Simulation summary

When SrS₂C₂N₂ (C2/c) is calculated with HSE06, the calculated band gap is 5.0 eV.
When ZnTcHf₂ (Fm3̄m) is calculated with r2SCAN, the calculated band gap is 0.0 eV.